crystal	space group	case	functional	remark	result
TaTiSi	P4/nbm	2 + 2 superlattice	optB88-vdW	-	average DOS within approximately ±0.4 eV of the Fermi level 0.600 states/eV per atom
AgAu6In	P-6m2	-	HSE	doubtful: the k-mesh, or the interpolation on it, may be too coarse	average DOS within approximately ±0.4 eV of the Fermi level 0.207 states/eV per atom
ZrPdPtSi2	I-4m2	-	GGA-PBEsol	-	E_f -0.89 eV per atom
AlCo₂GaGe₂	Pmc2₁, no. 26	superlattice with a 1 + 1 repeat	r²SCAN	-	E_f -0.18 eV per atom
CdPRu₂	Cmcm, no. 63	-	PET-OMat-S (machine-learned potential)	-	average volume per atom 15.6 Å^3/atom
InSb₂Se	-	2D sheet, bilayer, 0° twist, Sb atop Se	mBEEF	-	average DOS within approximately ±0.2 eV of the Fermi level 0.422 states/eV per atom
Nb4C3	R-3m	-	GGA-PBEsol	-	average volume per atom 12.2 Å^3/atom
IrO₄Ru	P2₁/c, no. 14	superlattice with a 1 + 1 repeat	SevenNet-l3i5 (machine-learned potential)	-	E_f -0.82 eV per atom